DFT-r2SCAN predicts that MnAu2 (I4/mmm) (remark: the magnetic order is undecided) has a total magnetic moment per atom of 1.4 μB/atom. When it is measured, the saturation moment per atom is 1.13 μB (tetragonal, in a saturating field, field-induced ferromagnetic state, fields up to 300 kOe, pulsed-field magnetization).